First-principles data

* Be-doped rutile TiO₂ (1 Be on Ti sites and 1 on interstitial sites per 8 f.u.), energetically most favorable arrangement found, stress-free (P1), referred to the ideal rutile cell with a ≤ b: LDA (remark: not checked against measurements; the rutile cell is partly reconstructed; undoped rutile TiO2 comes out much too soft; includes local shifts around the defects) mean polar displacement of Ti along a 0.017 Å, mean polar displacement of Ti along b 0.015 Å, mean polar displacement of Ti along c 0.000 Å